Simulation summary

Crystal	Space group	Case	Theory	Remark	Formation energy [eV]
In3Ga3P5As	#156	neutral P-site vacancy (site 4 of 5), supercell size: 36 atoms, reference: pure elements	r2SCAN	-	2.81
NbWMoS6	#156	neutral Nb antisite on the Mo site, supercell size: 36 atoms, reference: pure elements	SOGGA	doubtful: it includes the strain energy of another functional's geometry	-0.62
In3Ga2P4Sb	#1	neutral Ga interstitial, supercell size: 40 atoms, reference: pure elements	r²SCAN+rVV10	doubtful	2.75
Ba6AgN	#148	neutral Ag-site vacancy, supercell size: 32 atoms, reference: pure elements	GAM	doubtful: it includes the strain energy of another functional's geometry	0.06
Hf3AlCN	#164	neutral Hf-site vacancy (next to 6 N), supercell size: 48 atoms, reference: pure elements	PBEsol	-	2.80
CrPd14Ga	P4/mmm	neutral Pd vacancy (site 1 of 5), 32-atom cell, from the pure elements	PBEsol	-	1.48
MgHg5SeTe5	#1	neutral Hg-site vacancy (site 1 of 5), supercell size: 36 atoms, reference: pure elements	LDA	doubtful: it includes the strain energy of another functional's geometry	1.92
HfZr3WC5	#160	neutral Zr-site vacancy (site 1 of 3), supercell size: 30 atoms, reference: pure elements	HSE06	doubtful: it includes the strain energy of another functional's geometry	10.38
TaNbW2S8	#156	neutral W-site vacancy (site 1 of 2), supercell size: 36 atoms, reference: pure elements	rev-vdW-DF2	doubtful: it includes the strain energy of another functional's geometry	5.60
spinel CdIn2O4	Fd-3m	neutral Ti interstitial, 28-atom cell, from the pure elements	PBEsol	doubtful: a label or description may not fit the structure that was computed	0.39
Pd5Cu5B2	#216	neutral O at an interstitial site, supercell size: 24 atoms, reference: pure elements	MACE-MPA-0 (machine-learned potential)	-	-0.07
LaSnSe	P4/nmm	neutral Sn-on-La antisite, 24-atom cell, from the pure elements	HSE06	doubtful: it includes the strain energy of another functional's geometry	4.57
ordered InAs0.2Sb0.8	#8	neutral In antisite on the Sb site (site 2 of 4), supercell size: 30 atoms, reference: pure elements	r²SCAN+rVV10	doubtful	1.50
BaCa2As2O8	#148	neutral O-site vacancy (2-fold site), supercell size: 26 atoms, reference: pure elements	r2SCAN	-	2.85
Ga3AlN3As	#6	neutral N-site vacancy (site 4 of 6), supercell size: 32 atoms, reference: pure elements	r2SCAN	doubtful	2.54
CdZn3S2Se2	#6	neutral Se-site vacancy (next to 4 Zn), supercell size: 32 atoms, reference: pure elements	PBEsol	-	3.49
MgNi2IrO6	#146	neutral Ar at an interstitial site, supercell size: 40 atoms, reference: pure elements	PBEsol	-	7.33
TaNbMoAl9	#8	neutral Ta antisite on the Al site (next to 8 Al, 3 Mo and 1 Ta), supercell size: 36 atoms, reference: pure elements	MS-B86bl	doubtful: it includes the strain energy of another functional's geometry	1.71
Mg2Sc3Ag	#123	neutral Mg-site vacancy, supercell size: 24 atoms, reference: pure elements	optB88-vdW	doubtful: it includes the strain energy of another functional's geometry	1.55
Mg3YCu8	#8	neutral Cu-site vacancy (site 4 of 4), supercell size: 36 atoms, reference: pure elements	HSE06	doubtful: it includes the strain energy of another functional's geometry	1.12
ordered Ge0.25Si0.75	#59	neutral Si-site vacancy (next to 2 Ge and 2 Si), 32-atom supercell, Si-rich conditions	HSE06	doubtful: it includes the strain energy of another functional's geometry	3.94
FeZrAs2	#129	neutral Zr antisite on the Fe site, supercell size: 32 atoms, reference: pure elements	BEEF-vdW	doubtful: it includes the strain energy of another functional's geometry	1.38
Ba2Pt3PdZn4	P-4m2	neutral H interstitial, 30-atom cell, from the pure elements	SevenNet-l3i5 (machine-learned potential)	-	-0.03
W3Se2Te4	#187	neutral W-site vacancy (next to 6 Te), supercell size: 36 atoms, reference: pure elements	vdW-DF3-opt2	-	2.09